First-principles data

With r²SCAN+rVV10, we obtain for LaCoB (space group No. 129) a formation enthalpy of -0.37 eV per atom.
With DFT-r2SCAN, we obtain for V$_2$Mn$_2$Ga (space group No. 6) a formation enthalpy of -0.26 eV per atom.
Calculations on Zr4SbAsP2 (space group P-6m2) with DFT-r2SCAN yield a formation enthalpy of -1.39 eV per atom.
With DFT-r2SCAN, we obtain for VRuIr$_2$ (space group No. 40) a formation enthalpy of -0.44 eV per atom.
With DFT-r2SCAN, we obtain for Ca4Ag3Ga (space group Pmm2) a formation enthalpy of -0.34 eV per atom.
Calculations on CuSnF5 (space group C2/c) with DFT-r2SCAN yield a formation enthalpy of -2.21 eV per atom.
With r²SCAN+rVV10, we obtain for Ra$_3$SrS$_4$ (space group No. 65) a formation enthalpy of -2.31 eV per atom.
With DFT-r2SCAN, we obtain for Nb5Ru6Au (space group Immm) a formation enthalpy of -0.24 eV per atom.
With DFT-r2SCAN, we obtain for Sc$_4$InSnC$_2$ (space group No. 187) a formation enthalpy of -0.73 eV per atom.
Calculations on Ba2MgBi3 (space group Pnma) with r²SCAN+rVV10 yield a formation enthalpy of -0.86 eV per atom.
Calculations on Na$_2$MoCl$_6$ (space group No. 148) with r²SCAN+U+rVV10 yield a formation enthalpy of -1.53 eV per atom. Experimentally, Na2MoCl6 (phase not stated) has a formation enthalpy of -1372 kJ/mol.
Calculations on Dy$_3$Ru$_4$Al$_{12}$ (space group No. 194) with DFT-r2SCAN yield a formation enthalpy of -0.72 eV per atom.
Calculations on LiAlTeSe (space group No. 9) with r²SCAN+rVV10 yield a formation enthalpy of -1.03 eV per atom.
Calculations on CaRh$_4$Ga$_2$Si (space group No. 166) with DFT-r2SCAN yield a formation enthalpy of -0.71 eV per atom.
Calculations on La$_2$YRh$_2$ (space group No. 127) with DFT-r2SCAN yield a formation enthalpy of -0.65 eV per atom.
With DFT-r2SCAN, we obtain for V$_8$Ru (space group No. 139) a formation enthalpy of -0.17 eV per atom.